{"compound": "SrCo2In5", "space_group": "Immm", "method": "r2SCAN with spin–orbit coupling", "orbital moments (spins along [0 1 −3], Co) [μB]": 0.099}
{"compound": "CrRh4", "space_group": "I4/m", "method": "r2SCAN with spin–orbit coupling", "orbital moments (spins along c, Cr) [μB]": 0.015, "orbital moments (spins along c, Rh) [μB]": 0.029, "orbital moments (spins along a, Cr) [μB]": 0.018, "orbital moments (spins along a, Rh) [μB]": 0.032}
{"compound": "MnPtCu4", "space_group": "C2/m", "method": "r2SCAN with spin–orbit coupling", "orbital moments (spins along b, Mn) [μB]": 0.018, "orbital moments (spins along [1 0 0.30], Mn) [μB]": 0.022}
{"compound": "Li4CrTaO6", "space_group": "C2", "method": "r2SCAN with spin–orbit coupling", "orbital moments (spins along [1 0 0.13], Cr) [μB]": -0.022}